| formula | symmetry | theory | shear modulus [GPa] | Young's modulus [GPa] |
|---|---|---|---|---|
| cubic GeOsW | No. 216 | r2SCAN meta-GGA | 85 | 228 |
| orthorhombic Te3Tl4Zn | No. 45 | r2SCAN+rVV10 | 10 | 26 |